DFT results

| Crystal | Symmetry | Method | Result |
|---|---|---|---|
| MnAl2Te4 | P-42m, tetragonal | r2SCAN+rVV10 | density of states effective mass for electrons 0.66 m₀; effective density of states for electrons at room temperature 1.4e+19 cm^-3; energy separation to the next conduction band of the same spin 0.17 eV; valence-band hole effective mass 0.64 m₀; hole DOS effective mass 1.9 m₀; NV (300 K) 6.4e+19 cm^-3 |
| Ba4InPu3O12 | P-1 | r2SCAN+U | average partial charge on barium by Bader partitioning 1.59 e; average partial charge on indium by Bader partitioning 1.93 e; average partial charge on plutonium by Bader partitioning 2.45 e; average partial charge on oxygen by Bader partitioning -1.30 e |
| Mg7In12Ga | R-3 | r²SCAN | plasma frequency 5.73 eV; rms band velocity at the Fermi level 8.55 ×10⁵ m/s; resistivity–mean free path product (ρλ) 13.6 ×10⁻¹⁶ Ω m²; ħω_p,min 5.23 eV; Drude plasma energy (maximum over directions) 5.97 eV; resistivity–mean free path product along the best axis 12.9 ×10⁻¹⁶ Ω m² |
| Ta6MoFe5 | Cmmm, orthorhombic | r²SCAN | net spin magnetic moment including spin–orbit interaction 0.80 μB per formula unit |
| Sc5Zr3N8 | R-3m, rhombohedral | r²SCAN | Im ε_inter at ħω = 0.5 eV 7.4; Im ε_inter at ħω = 0.75 eV 1.4; Im ε_inter at ħω = 1 eV 0.53; Im ε_inter at ħω = 1.25 eV 0.32; Im ε_inter at ħω = 1.5 eV 0.34; Im ε_inter at ħω = 2 eV 0.23 |
| La3MgN | Cmmm, orthorhombic | r2SCAN+rVV10 | real part of the dielectric constant at a wavelength of 633 nm -7.0; imaginary part of the dielectric function at 633 nm 13 |
| V2Ru3Pt | I41/amd | r²SCAN | electric field gradient Vzz at V -1.21 ×10²¹ V/m²; asymmetry parameter of the electric field gradient at V 0.26; magnitude of CQ(V) 1.52 MHz; highest ν_NQR(V) 0.323 MHz |
| Ni2PdSn4 | R-3m | r²SCAN | CIELAB lightness L* 81; CIE a* -1; b* coordinate in CIELAB colour space -3; CIELAB chroma 3 |